[ωB97X-D3(BJ)] ligand-exchange intermediate for HfH2Cl2(g) + AlH3(g) → HfH3Cl(g) + AlH2Cl(g), singlet state, after bond formation but before bond cleavage: Hf-Cl distance (bond that the reaction breaks) = 2.47 Å, Hf-Cl Mayer bond order (bond that the reaction breaks) = 0.68, Al-H distance (bond that the reaction breaks) = 1.66 Å, Al-H Mayer bond order (bond that the reaction breaks) = 0.56, Hf-H distance (bond that the reaction forms) = 2.06 Å, Hf-H Mayer bond order (bond that the reaction forms) = 0.36
[r2SCAN with a full core hole] amorphous In-Zn mixed oxide with a molar In-to-Zn ratio of 1:1, O atom (of a hydroxyl; neighbours Zn at 1.98 Å (which has 4 O), In at 2.15 Å (5 O), Zn at 2.20 Å (4 O); H at 1.004 Å; 1.0 Å from the defect) at interstitial H (charge +1; as a hydroxyl; nearest metals Zn at 2.5 Å, Zn at 2.5 Å, In at 2.6 Å, Zn at 2.9 Å and Zn at 2.9 Å), 1 eV line broadening, absolute energy scale set by the measured peak of ZnO (remark: not checked against measurements; a learned potential made the glass): peak cross-section of the O K-edge absorption (the only peak) = 1.57 Mb
[r2SCAN+rVV10 on rescaled r2SCAN geometries] zirconium disilicide (ZrSi2) in Cmcm, one O atom captured by the Si monovacancy, energetically most favorable Si site, O adjacent to 1 Si and 2 Zr, including the cost of creating the vacancy, relative to gas-phase O2 and elemental Si (remark: not checked against measurements): solution energy (without zero-point energy) = -1.72 eV, solution energy (with zero-point energy from r2SCAN) = -1.69 eV
[RPBE] Mn_Ru at the Σ7 (321)[-111] STGB in CsCl-type RuAl, solute coverage 1.0 atoms/nm² (remark: not checked against measurements): segregation energy from the same sort of site in bulk RuAl (negative if bound) (most stable site) = -0.18 eV
[TASK] phosphorus vacancy in the vicinity of the interface between a pseudomorphic In0.5Ga0.5As layer and InP(001), in InP, 5.2 Å from interface 1, bonded to 4 In atoms (remark: one site in one model; one charge is only metastable; the same calculation in HSE06 missed its lab check): transition level above valence band of In0.5Ga0.5As (+3/+2) = -0.24 eV, transition level above valence band of In0.5Ga0.5As (+3/+1) = -0.48 eV, transition level above valence band of In0.5Ga0.5As (+2/+1) = -0.72 eV
[rev-vdW-DF2] HCl* → Cl* + H* step on Al-terminated Al3Ta(110) carrying a preadsorbed chlorine density of 8.6 per nm², 1.4 nm² of surface per periodic cell (remark: this method missed its lab check on clean surfaces' barriers; the surface itself rearranges; the layer has a lower arrangement that the search missed; may include a further rebuilding of the surface): activation barrier from the adsorbed reactant = 0.73 eV
[r2SCAN with a full core hole] a-In–Ga–Zn–O with cation ratio In:Ga:Zn = 1:1:2, O atom (neighbours Ga at 1.94 Å (which has 4 O), Zn at 2.00 Å (4 O), Zn at 2.02 Å (3 O), Zn at 2.04 Å (4 O); 2.5 Å from the defect) at an O vacancy (charge 0; the missing O was bonded to 2 In and 2 Zn; nearest metals Zn at 1.6 Å, In at 1.9 Å, In at 2.4 Å, Zn at 2.6 Å and Ga at 3.3 Å) (remark: such values missed their lab check; a learned potential made the glass): shift of the onset of the O K-edge absorption (relative to the same atom without the defect) = -0.19 eV, shift of the centroid of the O K-edge absorption (relative to the same atom without the defect) = -0.16 eV
[DFT-PBEsol] zb-GaN:Ca,Sn with Ca on 16.7% and Sn on 16.7% of cation sites, stress-free, Ga32Ca8Sn8N48 SQS supercell, one configuration (remark: not checked against measurements): lattice constant a = 4.690 Å
[harmonic transition-state theory on RPBE//rev-vdW-DF2] the reaction N2H4* → 2 NH2* on Ru(0001) precovered with 11.8 F per nm², 1.02 nm² cell (remark: any barrier to entering the layer is left out): log10 of the reaction probability per collision from the gas (300 °C, if the layer doesn't block it) = -3.3
[HSE06-D3(BJ)//r2SCAN+rVV10] fluorinated α-Al2O3(0001), with 10.2 F per nm², ligand transfer F* + TiCl4 → Cl* + TiFCl3, which hands Cl to a top Al atom (originally bonded to 2 O and 2 F; already with 2 Cl in place of as many F), 1.37 nm² cell (remark: not checked against measurements; the ligand ends on another atom; the starting surface has a lower form): reaction energy (from the separated reactants to the separated products) = -0.07 eV
[DFT-PBEsol] fluorite calcium difluoride, diffusion of the Li_Ca-V_Ca complex, path: the lowest for long-range travel, charge -3 (remark: the pair may not be bound; not checked against measurements): migration barrier = 1.63 eV, migration volume (positive if pressure raises the barrier) = 8.1 Å³, slope of the migration barrier with tensile biaxial strain in the (001) plane (minimum over orientations) = -149 meV/%, slope of the migration barrier with tensile biaxial strain in the (001) plane (maximum over orientations) = 38 meV/%, slope of the migration barrier with tensile strain under uniaxial stress along [110] (minimum over orientations) = -61 meV/%, slope of the migration barrier with tensile strain under uniaxial stress along [110] (maximum over orientations) = 55 meV/%
[RPBE on rescaled r2SCAN geometries] Ta5N6 in P63/mcm, H trapped at a vacancy of N, H next to 4 Ta, including the vacancy's formation, H taken from H2 gas, removed N referred to the pure element (remark: not checked against measurements; the real crystal is probably full of vacancies, unlike this ideal one): solution energy (without zero-point energy) = 1.67 eV, solution energy (with zero-point energy from r2SCAN) = 1.73 eV
[hybrid DFT (HSE06)] F_O in amorphous In-Ga-Zn-O (In:Ga:Zn = 1:4:1), site: O, original bonds: O–Ga 1.87 Å, O–Ga 2.10 Å, O–In 2.18 Å (remark: a learned potential made the glass; not checked against measurements; one site in one model): Fermi level, counted upwards from the conduction band minimum, at which the ion takes two electrons and parts into a neutral O vacancy and a distant ion (charge +1) = 0.96 eV
[r2SCAN+rVV10] α-cristobalite SiO2(101) at a hydroxyl coverage of 4.9 nm⁻² (one OH per silanol Si), reaction O-Si(SiCl3)Cl2* + H2O → O-SiCl2(OH)* + SiHCl3 (co-reactant's ligand exchange; following O-H* + Si2Cl6 → O-Si(SiCl3)Cl2* + HCl; the grafted Si is bonded to one O of the surface; SiCl3 = trichlorosilyl), calculated in a cell of 1.63 square nanometers: zero-point correction to the adsorption energy before reaction = 0.10 eV
[r2SCAN ΔSCF on r2SCAN+rVV10 geometries] GaAs(110) (clean surface), surface As atom (bonded to Ga, and to N of the adsorbate; 0.1 Å above the adsorbate-free surface's top heavy atom) beside reacted NF3 (split into FN (on As and Ga) and 2 × F (on Ga)), adsorbed at an areal density of 0.74/nm² (remark: its lab check passed, but had no case like this; other products may be lower; less sure, as electrons probably drifted into a level that the hole pulls down): core-level As 3d5/2 binding-energy shift (relative to the substrate's own line) = 0.77 eV, final-state (screening) part of the As 3d5/2 shift (relative to the substrate's own line) = -0.24 eV
[r2SCAN on HSE06 geometries] diamond (carbon), Na_C defect, charge -2, spin 1/2, about C3v symmetry, nucleus: C with 4 C at 1.52 to 1.54 Å, 3.63 Å from the atom with the most spin, mean of 3 alike (remark: in a test radical the isotropic part was over 25% off the all-electron value): isotropic ¹³C hyperfine coupling a = 12.1 MHz, axial ¹³C hyperfine coupling b (A∥ = a + 2b) = 1.82 MHz
[r2SCAN molecular dynamics] initially adsorbate-free Al(110) slab with Br added at an areal density of 1.1 nm⁻², recoil ejection of Br from the surface, kick along the outward normal to the Br atom, which has 1 Br-Al bond to the surface and is outermost, 0.90 nm² cell at 0 K, one trajectory after a recoil of 3.392 eV, the departing fragment being the kicked atoms with any ligands that hung on them, less any that have broken away: kinetic energy of the departing fragment along the normal (at 21.43 fs) = 2.62 eV, kinetic energy of the departing fragment along the normal (at 40.32 fs) = 1.83 eV, kinetic energy of the departing fragment along the normal (at 67.59 fs) = 0.93 eV, kinetic energy of the departing fragment along the normal (at 121.31 fs) = 0.24 eV, kinetic energy of the departing fragment along the normal (at 156.3 fs) = 0.97 eV, kinetic energy of the departing fragment along the normal (at 210.84 fs) = 0.04 eV
[LAK on r2SCAN geometries] amorphous In-Ga-Zn oxide (In:Ga:Zn = 2:1:3), In atom (bonded to 4 O at 2.08 to 2.12 Å), defect-free, quenched sample 5 (remark: such values missed their lab check, which had only other elements; a learned potential made the glass): quadrupole coupling C_Q of ¹¹⁵In = 190 MHz
[rev-vdW-DF2//r2SCAN+rVV10] bare bixbyite In2O3(111), ligand transfer O* + SOF2 → O-SOF* + F*, which hands F to a top In atom (originally bonded to 5 O), 1.78 nm² cell (remark: not checked against measurements; a ligand has nearly transferred in the adsorbed state): adsorption energy before reaction (negative if bound) = -0.74 eV
[DFT (r2SCAN)] tantalum-doped α-Ga2O3 (R-3c), 6.25% Ga-site substitution, 2.6×10²¹ cm⁻³, non-SOC calculation, ordered array of neutral impurities, host at its undoped r2SCAN lattice constants (remark: not checked against measurements; dopant states pin the Fermi level, so the carrier count is an estimate): shift of the valence band edge on doping (aligned at the host's cores) = -0.108 eV, spectral weight kept by the valence band edge = 94 %, share of the valence band edge on Ta = 0.2 %, spin splitting of the valence band edge (minority minus majority) = 0.013 eV, shift of the conduction band edge on doping (aligned at the host's cores) = 0.145 eV, spectral weight kept by the conduction band edge = 96 %
[HSE06 on r2SCAN geometries] amorphous In-Ga mixed oxide with a molar In-to-Ga ratio of 3:1, hydroxyl's H at interstitial H (charge -1; with two electrons trapped on metals) (remark: such values missed their lab check, which had only other elements; a learned potential made the glass; most sites may ionize in a larger cell; some sites aren't minima in HSE06; some sites include a lasting rearrangement of the glass; most sites are probably less stable than at charge +1): size of the quadrupole coupling C_Q of ²H (mean over the 9 sites where its O is bonded to 3 In) = 0.202 MHz, size of the quadrupole coupling C_Q of ²H (mean over the 4 sites where its O is bonded to 1 In and 1 Ga) = 0.212 MHz
[HSE06 (relaxed in HSE06)] H-occupied O vacancy in amorphous In-Si oxide with In:Si = 14:1 (remark: a learned potential made the glass; not checked against measurements; in r2SCAN it would probably ionise first at some sites): standard deviation over sites of the lowest single-hop barrier (charge +1, from H on metal to a hydroxyl) = 0.22 eV, standard deviation over sites of the lowest single-hop barrier (charge +1, H moves among the metals) = 0.28 eV
[RPBE//rev-vdW-DF2] SiH(CH3)3 on Ir(111) with 1.9 hfac nm⁻² preadsorbed, 1.61 nm² cell, hfac: hexafluoroacetylacetonate (remark: the same calculation in rev-vdW-DF2 missed its lab check on clean surfaces): adsorption energy (negative if bound) = 1.79 eV
[rev-vdW-DF2] bare tetragonal SrTiO3(001), TiO2-ended, ordered monolayer of the carboxylic acid C5H10O2 (R-COOH → RCOO* + H*, R = butyl, H* on a surface anion), 4.95 molecules per nm², 3 per cell (remark: this kind of calculation missed its lab check; such changes were mostly too negative): change in work function on coating (the step in the vacuum level, with no band bending) = -0.71 eV
[HSE06 ΔSCF on r2SCAN+rVV10 geometries] hydroxylated m-HfO2(001) at a bridging OH coverage of 7.6 nm⁻², O atom (bonded to H and O, and to Hf of the surface) of intact adsorbed H2O2, adsorbed at an areal density of 0.95/nm² (remark: not checked against measurements; less sure, as electrons probably drifted into a level that the hole pulls down): core-level O 1s binding-energy shift (relative to O bonded to H and O in gaseous H2O2) = -0.79 eV
[RPBE on r2SCAN geometries] niobium disilicide (NbSi2) in P6222, Re hopping between interstitial positions (remark: not checked against measurements): migration barrier (in all three dimensions) = 1.38 eV, solution energy at the highest saddle (against bulk Re) = 5.13 eV
[optB88-vdW//rev-vdW-DF2] the reaction AlH(CH3)2* → Al(CH3)2* + H* on Al-terminated γ-TiAl(110) precovered with 7.3 I per nm², 1.37 nm² cell (remark: the same calculation in rev-vdW-DF2 missed its lab check on clean surfaces' barriers; the layer has a lower arrangement that the search missed; the surface itself rearranges; counts from the reactant's rearranged layer; the search may have missed a lower arrangement of the layer; may include a further rebuilding of the surface; the barrier may be too low, as DFT didn't follow the whole path; any barrier to entering the layer is left out): energy of the transition state relative to the gas-phase reactant = -0.75 eV
[DFT (r2SCAN)] an extra Ca atom in amorphous InGaZnO4, charge +2, mean over cells (remark: not checked against measurements; a learned potential made the glass; a lower path may be missing): barrier to migrate 10 Å from its lowest site = 2.71 eV
[CCSD(T)//ωB97X-D3(BJ)] gaseous Co(CO)(NO)(N2), name: carbonyl(dinitrogen)(nitrosyl)cobalt (remark: not checked against measurements): adiabatic ionization energy = 7.39 eV, vertical electron affinity = 1.01 eV, adiabatic electron affinity = 1.51 eV, anion vertical detachment energy = 1.65 eV
[hybrid DFT (HSE06)] hexagonal lanthanum sesquioxide, nearest-neighbor O_i–O_i pair, charge -1, spin 1/2, about C1 symmetry, nucleus: La with 7 O at 2.34 to 2.75 Å, 4.83 Å from the atom with the most spin (remark: this charge is never the stable one): net spin on the atom (in its Voronoi cell) = 0.005 electrons, net s spin on the atom (in its PAW sphere) = 0.001 electrons, net p spin on the atom (in its PAW sphere) = 0.002 electrons, net d spin on the atom (in its PAW sphere) = 0.002 electrons, net f spin on the atom (in its PAW sphere) = 0.001 electrons
[r2SCAN+rVV10] anatase TiO2 with 2 Mg for Ti and 4 Sb for Ti in 12 formula units, lowest arrangement found, stress-free, space group P-1 (remark: not checked against measurements): effective coordination number of Ti = 5.7, largest displacement of Ti from its ideal site = 0.16 Å, mean bond length of Sb = 1.972 Å, shortest bond of Sb = 1.931 Å, effective coordination number of Sb = 6, largest displacement of Sb from its ideal site = 0.05 Å
[r2SCAN+rVV10] SiMe3Cl adsorbed on hydroxylated MgO(111), with 13.1 bridging OH per nm², intact molecule, surface coverage 1.09 nm^-2 (remark: not checked against measurements): adsorption energy (negative if bound) = -0.48 eV